Simulation summary

r²SCAN gives orthorhombic ScGa(100) surface (Cmcm) (thickness t = 15.8 Å) a mean nearest-neighbour (NN) spacing of 2.669 angstrom, a z_max − z_min of the slab's atomic positions of 13.85 angstrom and a smallest interatomic separation of 2.530 angstrom.